TiIrRh (space group P2/c) (2 + 2 superlattice) was studied in HSE06 hybrid DFT, where its ΔE$_f$ equals -0.87 eV per atom.